Simulation summary

Co4Y2Si3P [P4mm, #99], neutral Y monovacancy (next to 8 Co, 4 P and 4 Si), 40-atom supercell, referenced to the pure elements | PBEsol | defect formation energy 4.55 eV